## Mg2SnSe4 (Pnma), (121) surface
r2SCAN+rVV10 results
surface formation energy: 0.5 J m⁻²

## Ba3NNb5O14 (No. 8)
r2SCANh results
formation energy: -3.0 eV per atom

## Be2FePt3 (No. 123)
r2SCAN results
crystallographic density Dx: 14.96 g/cm³
ΔE vs. competing phases: -5 meV/atom
cohesion energy: 5.53 eV per atom
DOS at EF: 0.26 per eV per atom

## WP (I41md)
r2SCAN results
B0: 256 GPa